Computed values

[r²SCAN] Sr2Au6Ga3 (R-3c): magnetization M = 0.00 Bohr magnetons per atom
[r²SCAN+rVV10] Tl2PbS2 (P-3m1, No. 164): average volume per atom = 28.6 A^3/atom
[r²SCAN+rVV10] ordered KTe0.5S1.5 (P-3, No. 147): magnetization M = 0.00 Bohr magnetons per atom
[HSE06] HfZr2N4 (Pnma, No. 62): calculated bandgap = 1.11 eV
[r²SCAN] Nb5Ga13 (191) surface (Cmmm, No. 65): work function = 4.28 eV
[r²SCAN+rVV10] Ta2Pt3Se8 (Pbam, No. 55): average volume per atom = 22.4 A^3/atom
[r²SCAN] CsCa(CO3)F (P-62m, No. 189): magnetization M = 0.00 Bohr magnetons per atom
[HSE06] Zr3Al3N (Fd-3m): theoretical density = 5.34 g cm⁻³, energy above the lowest-energy combination of other phases = 41 meV atom⁻¹
[the study of a defect (r²SCAN, along one configuration coordinate)] Ba2V2O7 (P-1, No. 2), Ge dopant on a vanadium site: FWHM of the defect emission band at room temperature = 0.60 eV, defect Huang-Rhys factor S = 18.6
[r²SCAN] Pt5Te4 (P21/c, No. 14): bulk elastic modulus = 124 GPa
[r²SCAN] Ca2Ni3Ga5 (Ibam, No. 72) (remark: the magnetic order is undecided): largest site-resolved magnetic moment = 0.12 μB, μ_0M_s = 0.01 T, Fermi-level spin polarization magnitude = 3 %, E(lowest non-FM order) − E(FM) = 0.0 meV per magnetic atom
[HSE06] Ag2ZnIn2S5 (Cm, No. 8): lowest E_f (antisite pair) = 0.06 eV
[r²SCAN] Ca5Sb3 (P63/mcm): ΔEf = -1.18 eV per atom
[G0W0 from HSE06] Sc2CS (R-3m, No. 166), start: HSE06: min. Eg^dir (G0W0, HSE06 start) = 1.30 eV, excess of the smallest direct quasiparticle bandgap over the fundamental one in one-shot GW from HSE06 = 0.79 eV
[r²SCAN] Pr2Al2Ge (010) surface (Cmcm, No. 63): work function = 2.26 eV
[r²SCAN] HfTa2C2 (Immm), interstitial N: E_bind (single N interstitial) = 2.76 eV, lattice volume expansion due to a single nitrogen interstitial = -1.7 Å³, change in the cell's net magnetic moment due to a single nitrogen interstitial = 0.00 μB